DFT results

compound  space group  case  method  remark  result  lab value
rhombohedral Ge2PbSn  R3m, No. 160  -  LDA  -  electronic DOS in a window of about ±0.2 eV centered on the Fermi energy 0.068 states/eV per atom  -
Al2AsSb  P-4m2  (100) surface, 19.1 Å film  HSEsol  -  VBM depth below vacuum 5.38 eV  -
orthorhombic ReW  Cmmm, No. 65  Mn incorporated on the W sublattice (Mn_W), 25% Mn doping  PBEsol  -  electronic DOS in a window of about ±0.4 eV centered on the Fermi energy 0.835 states/eV per atom; spin polarization ratio near the Fermi energy 9.06 %; net μ_spin per cell 2.588 μB; maximum local spin moment 2.500 μB  -
rhombohedral Al3GaO6  R3, No. 146  Sn incorporated on the Al sublattice (Sn_Al) (site 3 of 3), 1/12 substitution  PBEsol  -  substitution energy E_sub 6.52 eV  -
trigonal Co3Si5Zn  P3m1, No. 156  (11-20) facet, 7.6 Å thin film  PBE  -  electron work function 4.62 eV  -
orthorhombic O6Pb2ScTa  Amm2, No. 38  In incorporated on the Pb sublattice (In_Pb), 1/8 substitution  PBE  doubtful: it includes the strain energy of another functional's geometry  substitution energy E_sub 1.15 eV  -
hexagonal FePd  P63/mmc, No. 194  (10-10) facet, 7.0 Å thin film  MACE-MPA-0 (machine-learned potential)  -  surface energy 1.51 J m-2  -
anatase-type ZrO2  I41/amd  (001) surface, 5.3 Å film  HSE06@PBE  -  EA 1.53 eV  ZrO2 (phase not stated): electron affinity = 2.5 eV